Computed values

clean copper (111) versus OH-terminated amorphous SiO2 (4.1 OH/nm²), initial uptake of HfCl4 after the inhibitor benzotriazole (100 Pa; a layer with a one-molecule gap in each cell wherever it stays), precursor supplied at 10 Pa
functional: transition-state theory on r²SCAN+rVV10 (no better than guessing on published processes)
remark: this method missed its lab check on sticking probabilities; first steps on ideal surfaces, not a film's selectivity; one patch of a glass that a learned potential made; the slab has a lower form; this approach missed its lab check on selectivity; uptake on Cu(111) may be too high; uptake on SiO2 may be too low
log10 of the ratio of the uptake rate on Cu(111) to that on SiO2 at 150 °C: 0.0